DFT results

Task: estimate the transition-state theory on ωB97M-V//r2SCAN+rVV10 result for the reaction WF6 → WF5* + F* at a full inhibitor layer of acetic acid (bound by AcOH + OH* → C2H3O2* + H2O; 5.4 per nm²) on amorphous Al2O3 with 7.2×10¹⁴ OH/cm² (A = 1.11 nm², P = 10 Pa) (remark: not checked against measurements; from a constrained structure, not a true saddle; one patch of a glass that a learned potential made; the reference layer relaxed to a lower form; the slab has a lower form; with estimated vibrations).
Answer: log10 of the rate constant of the reaction from the adsorbed state in s⁻¹ (400 °C) -2.0

Task: estimate the DFT (r2SCAN) result for F on the O site (FO) in anatase (TiO2) (charge +1, atom: O with 3 Ti at 1.82 to 2.03 Å, 3.8 Å from the defect).
Answer: Bader charge of O (ground state) -1.14 e and change in the Bader charge of O (from the perfect crystal) 0.02 e

Q: What does LDA on r2SCAN geometries give for the antiphase boundary on (110) in GaP in F-43m (after in-plane rigid-body translation from the ideal structure, 3% compressive strain normal to the plane, including work against the constant stress) (remark: not checked against measurements)?
A: The fault energy is 508 mJ/m².

Q: What does RPBE//r2SCAN+rVV10 give for the etch step *NbOCl2 + *Cl → NbOCl3(g) (the Nb is an adatom, and takes Cl from the terrace) on Nb(110) with 3.3 Cl per nm² on its terrace (1.23 nm² cell) (remark: not checked against measurements; the saddle may be that of another motion)?
A: The activation barrier (from the start of the path) is 0.62 eV, the reverse barrier (from the adsorbed products) is 0.08 eV and the overall barrier (largest rise from any state to a later one, desorption included) is 2.72 eV.

Q: What does PBE0-D3(BJ) on r2SCAN+rVV10 geometries give for one Xe atom in p-OSG (SiCOH) with 2 CH3 per 3 Si (cell composition Si27C18O45H54) (deepest energy well in a single cell, centered 3.34 Å from the closest atom of the undisturbed matrix, with a closest contact of 3.38 Å between Xe and H) (remark: not checked against measurements; the glass is a bond-switching model)?
A: The solution energy (from the free gas, negative if bound) is -0.36 eV.

Q: What does PBEsol + Boltzmann transport with a constant relaxation time give for Sc5Rh2In4 in Pbam (r2SCAN structure, axes c < a < b) (remark: the same calculation in r2SCAN missed its lab check on Hall coefficients for a constant mean free path; a component's sign depends on the scattering that is assumed; so anisotropic that a polycrystal's value can lie far from the mean)?
A: The ordinary weak-field Hall coefficient at 295 K (negative if electron-like) (field along a) is -1.19 ×10⁻¹⁰ m³/C, the ordinary weak-field Hall coefficient at 295 K (negative if electron-like) (field along b) is -0.429 ×10⁻¹⁰ m³/C, the ordinary weak-field Hall coefficient at 295 K (negative if electron-like) (field along c) is -6.68 ×10⁻¹⁰ m³/C and the ordinary weak-field Hall coefficient at 295 K (negative if electron-like) (averaged over directions) is -2.77 ×10⁻¹⁰ m³/C.

Q: What does r2SCAN+rVV10 give for a slab model of the orthorhombic Pbcn ZrO2 (010) surface (free-standing, 8 cation layers) (clean slab, indexed to a 5.0 × 5.6 × 5.2 Å bulk cell) (remark: not checked against measurements; the Pbcn crystal isn't quite a minimum; the film left that phase as it relaxed, and what it became depends on the search)?
A: The mean cation Bader charge in cation layer 1 (counted from the surface, mean of both faces) is 2.60 e, the mean cation Bader charge in cation layer 2 (counted from the surface, mean of both faces) is 2.67 e, the mean cation Bader charge in cation layer 3 (counted from the surface, mean of both faces) is 2.68 e and the mean cation Bader charge in cation layer 4 (counted from the surface, mean of both faces) is 2.68 e.

Q: What does PBEsol ΔSCF on r2SCAN+rVV10 geometries give for a surface Si atom (bonded to 3 N, and to C of the adsorbate; 0.3 Å below the adsorbate-free surface's top heavy atom) beside reacted acetylacetone (enol) (split into C5H7O2 (on N and Si) and H (on N)) on pristine (0001) facet of β-phase Si3N4 (0.67 nm⁻² coverage) (remark: its lab check passed, but had no case like this; the surface is metastable, as it has a lower form; other products may be lower)?
A: The core-level Si 2p3/2 binding energy (from the vacuum level of the adsorbate-free surface, calibrated to one measured line) is 106.92 eV and the core-level Si 2p3/2 binding-energy shift (relative to the substrate's own line) is 0.20 eV.

Task: estimate the PBEsol + Boltzmann transport with a constant mean free path result for YPtIn in P-62m (structure optimized with r2SCAN) (remark: not checked against measurements).
Answer: transverse orbital magnetoresistance Δρ/ρ (averaged over three axes, with field times mean free path at 100 T nm) 2.4 %, transverse orbital magnetoresistance Δρ/ρ (averaged over three axes, with field times mean free path at 1000 T nm) 52 %, longitudinal orbital magnetoresistance Δρ/ρ (averaged over three axes, with field times mean free path at 100 T nm) 1.1 % and longitudinal orbital magnetoresistance Δρ/ρ (averaged over three axes, with field times mean free path at 1000 T nm) 19 %

Q: What does rev-vdW-DF2 give for the reaction Ta((CH3)3CN)(N(CH3)2)(NH3)* → Ta((CH3)3CN)(N(CH3)2)* + NH3* on N-terminated ε-TaN(10-11) (remark: this method puts whole depositions too far uphill)?
A: The reaction energy (each species adsorbed separately) is -0.43 eV.

Q: What does HSE06-D3(BJ)//r2SCAN+rVV10 give for the reaction MoO2Br* + H2 → MoHOBr(OH)* on amorphous SiO2 with an OH density of 4.1 per nm², holding the product of O-H* + MoO2Br2 → O-MoO2Br* + HBr (surface cell area 1.45 nm²) (remark: not checked against measurements; one patch of a glass that a learned potential made; the slab has a lower form)?
A: The reaction energy (from the separated reactants to the adsorbed products) is -0.14 eV.

Task: estimate the scalar-relativistic r2SCAN result for the nitrogen–iron neutral-atom pair in isolation (zero of energy at infinitely separated atoms, lowest electronic state obtained) (remark: not checked against measurements).
Answer: interaction energy (0.9 Å apart) 28.18 eV, interaction energy (1 Å apart) 14.24 eV, interaction energy (1.1 Å apart) 6.145 eV, interaction energy (1.2 Å apart) 1.532 eV, interaction energy (1.3 Å apart) -1.098 eV and interaction energy (1.4 Å apart) -2.507 eV

Q: What does ωB97M-V//ωB97X-D3(BJ) give for the gas-phase dissociative electron attachment e⁻ + Me2C=CH2 → CH3CCH2⁻ + CH3 (parent molecule: isobutene) (remark: not checked against measurements)?
A: The thermochemical threshold energy at 0 K is 3.58 eV.

Task: estimate the ωB97M-V/C-PCM//B3LYP-D4 result for Si-N bond breaking by HF2⁻(aq) in SiCN modeled as a Si(NH2)3-NHSi(CH3)3 cluster (associative pathway, 3 additional explicit waters, etchant concentration 1 mol/L) (remark: this method missed its lab check).
Answer: Gibbs energy of the reactant complex relative to the separated reactants (25 °C) 36.0 kJ/mol, Gibbs energy of the first transition state relative to the separated reactants (Si-F forms, 25 °C) 54.7 kJ/mol, Gibbs energy of the first intermediate relative to the separated reactants (adduct, 25 °C) -10.7 kJ/mol, Gibbs energy of the second intermediate relative to the separated reactants (adduct, 25 °C) 43.6 kJ/mol, Gibbs energy of the third transition state relative to the separated reactants (H transfer, 25 °C) 42.3 kJ/mol and Gibbs energy of the third intermediate relative to the separated reactants (adduct, 25 °C) 19.7 kJ/mol

Task: estimate the DFT (PBEsol) result for Cu2ScAl in Fm-3m (remark: not checked against measurements).
Answer: Fermi surface area summed over both spins 25.3 Å⁻², mean Fermi velocity 6.39 ×10⁵ m/s and density of states at the Fermi level 0.387 states/(eV atom)

Task: estimate the ωB97M-V//ωB97X-D3(BJ) result for the WF2 + OH dissociation channel of the isolated WF2(OH) molecule (remark: not checked against measurements; a ground state's spin is unsure).
Answer: bond dissociation energy at 0 K 4.16 eV